Ca<sub>4</sub>PTe<sub>2</sub>Cl (I4/mmm, No. 139) was studied in GGA-PBEsol, where its Debye temperature from elastic constants equals 281.8 K. BeHgMg<sub>2</sub>Se<sub>4</sub> (R3m, No. 160) (using the BeHgMg<sub>2</sub>S<sub>4</sub> cell parameters) was studied in GGA-PBEsol (remark: without LO-TO splitting), where its ω<sub>max</sub>(Γ) equals 569 cm⁻¹. Within r²SCAN, Li<sub>2</sub>AlIrO<sub>4</sub> (P2/m, No. 10) (+2% isotropic strain within the (100) plane) is found to have a lattice parameter a of 4.990 Å, a length of lattice vector b of 2.991 Å, a lattice parameter c of 5.269 Å, a mass per unit volume of 6.708 g/cm³, a ⟨d<sub>NN</sub>⟩ of 2.005 Å and a smallest first-neighbour distance of oxygen of 1.892 Å. Within HSE, Ni<sub>3</sub>Sb (P6<sub>3</sub>/mmc, No. 194) is found to have a density of electronic states g(E) within roughly 0.4 eV on either side of the Fermi level of 0.446 states/eV per atom and a max. Γ phonon freq. (computed cell) of 257.7 cm⁻¹. Within SevenNet-l3i5 (machine-learned potential), MgCd<sub>5</sub>Te<sub>6</sub> (C222, No. 21) (+1.5% shear, axes [010] and [001]) is found to have a lowest zone-center optical phonon frequency (negative if imaginary) of 28.28 cm⁻¹. Within WC, Ba<sub>2</sub>Cu<sub>3</sub>S<sub>5</sub> (Cmmm, No. 65) (+2% isotropic strain within the (001) plane) is found to have a density of electronic states g(E) within roughly 0.2 eV on either side of the Fermi level of 0.437 states/eV per atom, an energy difference ΔE with respect to the unstrained lattice of 10.07 meV per atom and a mean in-plane stress (negative in compression) of 3.334 GPa. Within PET-MAD-S 1.6 (machine-learned potential), Cs2PbCl2At2 (I4/mmm) (-2% uniaxial strain along [110]) is found to have an atomic volume of 45 Å^3/atom. Within HSE, ZrVSe3Te (P3m1) is found to have a net magnetic moment μ of 0.2 Bohr magnetons per atom. CsTlIn<sub>2</sub>Cl<sub>4</sub> (P2/m, No. 10) was studied in r²SCAN, where its mass per unit volume equals 4.170 g/cm³, its ⟨d<sub>NN</sub>⟩ equals 3.230 Å, its lattice parameter a equals 8.002 Å, its length of lattice vector b equals 4.657 Å, its lattice parameter c equals 8.043 Å and its interaxial angle β in the conventional cell equals 109.7 degrees. Within HSE, LaGeN2F (Cmcm) (-1.6% uniaxial strain along [100]) is found to have an atomic volume of 16 Å^3/atom. Zn4SSeTe2 (P3m1, #156) was studied in GGA-PBEsol, where its bulk modulus equals 58 GPa. Zr<sub>2</sub>Mo (P-3m1, No. 164) (using the Ta<sub>2</sub>Mo cell parameters) was studied in GGA-PBEsol, where its density of electronic states g(E) within roughly 0.2 eV on either side of the Fermi level equals 1.275 states/eV per atom, its direction-averaged ω<sub>p</sub> equals 5.817 eV, its Drude plasma frequency for light polarized in the basal plane equals 5.860 eV, its unscreened plasma frequency along c equals 5.731 eV, its ⟨ρλ⟩ (orientational average) equals 6.542 10⁻¹⁶ Ω m² and its basal-plane resistivity scaling figure of merit (ρ<sub>0λ</sub>) equals 6.377 10⁻¹⁶ Ω m². Within HSE, BaTiAs<sub>2</sub> (P6<sub>3</sub>/mmc, No. 194) (+3.6% isotropic strain within the (0001) plane) is found to have an atomic volume of 25 Å^3/atom. Ga<sub>4</sub>Si (I4/m, No. 87) was studied in GGA-PBEsol, where its atomic volume equals 17 Å^3/atom. Within MS0, TiNbMoGa (P4mm) is found to have a formation energy of -0.4 eV/atom. LaIrC2 (Cmcm) was studied in r²SCAN, where its mass per unit volume equals 10.18 g/cm³, its ⟨d<sub>NN</sub>⟩ equals 1.903 Å, its lattice parameter a equals 4.284 Å, its length of lattice vector b equals 9.996 Å, its lattice parameter c equals 5.412 Å and its mean distance d<sub>avg</sub> of the 4 nearest atoms from the Ir site equals 2.136 Å. Within HLE16, Na<sub>3</sub>TaSSe<sub>3</sub> (R3m, No. 160) is found to have a ⟨ε<sub>∞</sub>⟩ of 2.189, a mean long-wavelength refractive index of 1.480 and a linear birefringence (e-ray index minus o-ray index) of -0.025. Hf2Sn (I4/mmm) was studied in GGA-PBEsol (remark: without LO-TO splitting), where its ω<sub>max</sub>(Γ) equals 153 cm⁻¹. Ti2SnSSe5 (P3m1) (on the lattice of Hf2SnSSe5) was studied in r2SCAN+D3(BJ), where its calculated direct gap E<sub>g</sub>,dir equals 0.299 eV. Within GGA-PBEsol, NbNiGe (P4/nmm, No. 129) is found to have an atomic volume of 14 Å^3/atom. AgTl<sub>2</sub>AlF<sub>6</sub> (Fm-3m, No. 225) was studied in GGA-PBEsol, where its formation energy equals -2.3 eV/atom. Mn<sub>8</sub>B<sub>3</sub>C (P422, No. 89) was studied in OFR2, where its density of electronic states g(E) within roughly 0.4 eV on either side of the Fermi level equals 1.056 states/eV per atom. CsLiGeF6 (P312) (+3% biaxial strain in the (0001) plane) was studied in HISS, where its atomic volume equals 18 Å^3/atom. Bi<sub>4</sub>Sb<sub>2</sub>Se<sub>3</sub> (P-3m1, No. 164) (using the Bi<sub>4</sub>As<sub>2</sub>Se<sub>3</sub> cell parameters) was studied in PBEsol+D3(BJ), where its calculated energy gap equals 0.2 eV. Sr3CaAu4As4 (C2/m) was studied in r²SCAN (remark: doubtful: the cell and its end members may not have kept one structure), where its mixing enthalpy with respect to P63/mmc SrAuAs and P63/mmc CaAuAs equals 4.265 meV per atom. full-Heusler TiCo<sub>2</sub>Ge was studied in MACE-MPA-0 (machine-learned potential), where its atomic volume equals 12 Å^3/atom. Within BEEF-vdW, GeInSbSe (P3m1, No. 156) (using the GeGaSbSe cell parameters) (remark: without LO-TO splitting) is found to have an ω<sub>max</sub>(Γ) of 253 cm⁻¹. V<sub>3</sub>CuN (Pm-3m, No. 221) was studied in HSE, where its formation energy equals -0.5 eV/atom. Within HSE, Cu2HgSnTe2Se2 (Fmm2) is found to have a mixing enthalpy with respect to I-42m Cu<sub>2</sub>HgSnTe<sub>4</sub> and I-42m Cu<sub>2</sub>HgSnSe<sub>4</sub> of 16.34 meV per atom. Within HSE12, Mg<sub>2</sub>VO<sub>3</sub> (C2/m, No. 12) is found to have an atomic volume of 9 Å^3/atom. CsZnTlF<sub>4</sub> (I4mm, No. 107) (uniaxially strained by +3% along [001], zero transverse strain) was studied in HISS+SOC, where its calculated energy gap equals 5.7 eV. B19 MoRh (Pmma) (+1.5% shear strain between [100] and [001]) was studied in HSE, where its calculated energy gap equals 0.0 eV. In the lab, unstrained MoRh (phase not stated) shows a band gap of 0 eV (a metal, no gap).